Calculated properties

Ir<sub>3</sub>Li (space group #44), no grain boundaries, completely diffuse surface scattering, orientation average
functional: RPBE + a Boltzmann size-effect model
remark: not checked against measurements; its bulk resistivity comes from a calculation that missed its lab check
film resistivity ρ at t = 5 nm, T = 295 K: 28.0 μΩ-cm
film resistivity ρ at t = 10 nm, T = 295 K: 23.3 μΩ-cm
film resistivity ρ at t = 20 nm, T = 295 K: 20.9 μΩ-cm
film resistivity ρ at t = 50 nm, T = 295 K: 19.6 μΩ-cm

D1a Ni<sub>4</sub>W, no grain boundaries, completely diffuse surface scattering, orientation average
functional: r²SCAN + a Boltzmann size-effect model
remark: not checked against measurements; its bulk resistivity comes from a calculation that missed its lab check
film resistivity ρ at t = 5 nm, T = 295 K: 41.4 μΩ-cm
film resistivity ρ at t = 10 nm, T = 295 K: 34.4 μΩ-cm
film resistivity ρ at t = 20 nm, T = 295 K: 31.0 μΩ-cm
film resistivity ρ at t = 50 nm, T = 295 K: 29.0 μΩ-cm